With DFT-r2SCAN, we obtain for Zn on Sn's site next to interstitial H in rutile SnO2 in P42/mnm (charge -1, C1 symmetry, local vibrational mode: the 2nd highest of 2, a bend or wag of H across its bond to O) a harmonic wavenumber of 1117 cm-1, an ω_harm (defect H → D) of 832 cm-1 and a ¹⁸O-labelled mode wavenumber in the harmonic approximation (label replacing one ¹⁶O at 0.98 Å from the H of the defect) of 1114 cm-1.

Calculations on Mo substituting for Ni at the Σ5 (310)[001] symmetric tilt grain boundary in CsCl-type NiAl (one solute atom per 0.78 nm²) with RPBE (remark: not checked against measurements) yield an energy of the solute at its most stable segregation site minus that on a substitutional site in bulk NiAl of -0.90 eV.